First-principles data

When the isolated neutral Nb–Os diatomic system (lowest electronic state found, head-on collision, vs. center-of-mass energy) is calculated with scalar-relativistic Hartree-Fock (remark: not checked against measurements), the minimum approach distance at an energy of 300 eV is 0.946 Å, the minimum approach distance at an energy of 1000 eV is 0.715 Å and the minimum approach distance at an energy of 3000 eV is 0.525 Å.
When the ligand transfer F* + Si(CH3)4 → CH3* + SiF(CH3)3, which hands CH3 to a top La atom (originally bonded to 9 F) on LaF3(0001) (1.33 nm² cell) is calculated with ωB97M-V//r2SCAN+rVV10 (remark: not checked against measurements), the pre-reaction adsorption energy, negative for a bound state is -0.55 eV.
We ran LDA on tetragonal (P42/nmc) ZrO2 with Ba on 3.12% of the cation sites and compensating vacancies on 1.56% of the O sites (clamped to the polar phase's (111) plane at +2% biaxial strain, in its own lowest orientation, one quasi-random Zr31BaO63 cell) (remark: the same calculation in r2SCAN+rVV10 missed its lab check; the tetragonal cell is distorted, and is tetragonal only on average) and found that its mean strain-clamped static permittivity, electronic plus ionic is 39.7, its clamped out-of-plane static dielectric constant, with the fourfold axis tilted about 55° from the normal is 41.0, its lowest principal low-frequency permittivity at constant strain, electronic plus ionic is 25.6, its intermediate principal static dielectric constant at constant strain is 33.8 and its highest principal static relative permittivity at constant strain is 59.5.
We ran HSE06 on interstitial H paired with interstitial F (H_i–F_i) in alpha-quartz silicon dioxide in P3_221 (lowest-energy structure taken separately for each charge) (remark: the pair may not be bound; not checked against measurements) and found that its relaxation volume of the defect with charge -2, electron chemical potential at the VBM is 24.4 Å3, its relaxation volume in charge state -2 with the Fermi level at the conduction band minimum is -9.3 Å3, its biaxial strain coefficient of the formation energy ((001) plane, tensile strain positive) in charge state -2, Fermi energy at the valence-band maximum is -80 meV/%, its lowest slope of formation energy vs. tensile strain among defect orientations, uniaxial stress along [100], charge -2, Fermi level at the valence band maximum is -46 meV/% and its max. dE_f/dε over orientations (uniaxial stress ∥ [100], tensile ε > 0, q = -2, E_F = E_VBM) is -26 meV/%.
We ran PBEsol ΔSCF on r2SCAN+rVV10 geometries on a C atom (in C3H8HfN; bonded to 2 H, N and C) of the adsorbed product of the step O-H* + (O)2Hf(NEtMe)2* → (O)3Hf(NEtMe)* + HNEtMe (earlier: Hf(NEtMe)4 binds at O-H and loses NEtMe as HNEtMe, then the grafted group loses NEtMe as HNEtMe to another O-H) on hydroxylated monoclinic HfO2(-111), with 2.3 terminal OH and 2.3 bridging OH per nm² (coverage 0.76 per nm²) (remark: its lab check passed, but had no case like this; the product may have lower forms) and found that its E_B(C 1s) (adsorbate-free surface E_vac = 0, calibrated to one experimental line) is 290.80 eV.
When the elementary step HCOOH* → HCO* + OH* over Rh(111) in the presence of 6.0 preadsorbed CO species per nm² (slab cell with a surface area of 1.01 nm²) is calculated with harmonic transition-state theory on RPBE//rev-vdW-DF2 (remark: the barrier may be too high, as the path starts above the reactants' lowest state; any barrier to entering the layer is left out), the log10(reaction probability per collision from the gas) at 300 °C, site blocking by the layer ignored is -12.0.
We ran r2SCAN on an interstitial O2 molecule in a-InGaO with In:Ga = 2:1 (charge -2, as a peroxide ion, with O bonded to Ga at 1.94 Å, In at 2.20 Å, and O bonded to In at 2.27 Å) (remark: a learned potential made the glass) and found that its O–O bond distance is 1.484 Å, its ω_max of the defect (harmonic, host fixed) is 837 1/cm and its mean q_Bader of that O is -0.71 e.
We ran CCSD(T)//ωB97X-D3(BJ) on the gas-phase dissociative ionization e⁻ + InBr2I → InBrI + Br⁺ + 2 e⁻ (remark: not checked against measurements) and found that its thermodynamic threshold energy at 0 K is 14.80 eV.
When the band of the N-H stretch of weakly hydrogen-bonded NH bonded to two Si (one mode per cell) at the reacting site before the step N-MoF5* + NH3 → N-MoF4(NH2)* + HF (earlier: MoF6 binds at N-H and loses F as HF; one surface proton had also moved) on β-Si3N4(0001) surface terminated with 6.0 NH2 and 6.0 NH per nm² (1.5 nm² per periodic cell) is calculated with PBEsol (remark: not checked against measurements; rough, from few k-points), the total in-plane IR intensity per cell (both components added) is 490 km/mol.
When one Pd atom on free-standing monolayer 1H-WSe2 with one Se vacancy in the upper face is calculated with RPBE on r2SCAN+rVV10 geometries (remark: not checked against measurements), the E_a for penetration of the sheet from above, from the landing site is 5.22 eV and the E_a for penetration of the sheet from below, from the landing site is 3.06 eV.
We ran r2SCAN+rVV10 on the reaction F* + aniline → NHPh* + HF on fluorine-terminated TiN(111) with fluorine on every site that the next nitrogen layer would occupy (in-plane cell area 0.93 nm²) and found that its H–F separation at the saddle point for the bond that forms is 1.00 Å, its N–Ti separation at the saddle point for the bond that forms is 2.22 Å, its H–N separation at the saddle point for the bond that breaks is 1.50 Å, its F-Ti interatomic distance at the TS geometry (min. of 3 bonds broken in the reaction) is 2.49 Å, its longest of the 3 scissile F–Ti bond lengths in the TS geometry is 3.89 Å and its lower bound on the imaginary frequency of the transition state is 141 1/cm.
We ran r2SCAN ΔSCF on r2SCAN+rVV10 geometries on an O atom (bonded to Mo, and to 2 W of the surface) of intact adsorbed MoO2Cl2 on clean W(110) surface (surface coverage 0.88 nm⁻²) (remark: not checked against measurements; partly dissociated, with a bond stretched by over 18%; at best metastable, as a reacted form is lower) and found that its ΔE_B(O 1s) relative to Mo-bonded O in MoO2Cl2 gas with the surface's pre-adsorption work function added is -3.26 eV, its O 1s XPS shift due to initial-state effects, relative to Mo-bound O in MoO2Cl2 vapor, after adding the work function of the surface without adsorbate is -0.34 eV and its final-state term of ΔBE(O 1s) vs. O bonded to Mo in gas-phase MoO2Cl2, after adding the work function Φ of the adsorbate-free surface is -2.92 eV.
When a Cr dopant on a Ga site (Cr_Ga) in GaN (gallium(III) nitride) (charge +1, spin 1, about C3v symmetry, nucleus: Ga with 4 N at 1.94 to 1.96 Å, 6.07 Å from the atom with the most spin, mean of 6 alike) is calculated with PBEsol on HSE06 geometries (remark: the isotropic part lacks core polarization), the A_iso(⁶⁹Ga) is 1.14 MHz and the anisotropic part (A∥ − a_iso)/2 of the ⁶⁹Ga hyperfine interaction is 0.09 MHz.
When a single Ir adatom on a pseudomorphic Pt bilayer on Ir(111) is calculated with r2SCAN+rVV10 (remark: functionals disagree on its spin; the added element's arrangement is assumed), the adatom–Pt bond length (shortest) at the lowest-barrier diffusion transition state is 2.46 Å, the elevation above the unadsorbed surface's outermost atom at the activated state of the easiest hop is 1.90 Å, the Bader charge at the transition state of the lowest-barrier hop is 0.16 e and the adatom local spin magnetic moment, magnitude, by Hirshfeld analysis at the saddle of the minimum-barrier hop is 1.71 Bohr magnetons.
When H2O2 on the hydroxylated (0001) surface of hexagonal La2O3 carrying 10.0 OH groups per nm² (molecular adsorption, coverage 0.83 nm⁻²) is calculated with r2SCAN+rVV10 (remark: one of several forms of this termination; the surface is metastable, as it has a lower form), the d_min(O_ads-La_surf) is 2.67 Å, the shortest O-H···O hydrogen bond length, from the adsorbate's H to the acceptor is 1.52 Å, the largest O-H bond length change, adsorbed minus free molecule is 0.069 Å and the largest change in O-O bond length on adsorption is 0.014 Å.
We ran CCSD(T)//ωB97X-D3(BJ) on the gas-phase reaction H2O + SiCl(OSiH3)3 → HCl + Si(OH)(OSiH3)3 (second reactant: a molecular model of a chloride; surface modeled: silica) (remark: not checked against measurements) and found that its enthalpy change from reactants to products at 298 K is -16.0 kJ/mol.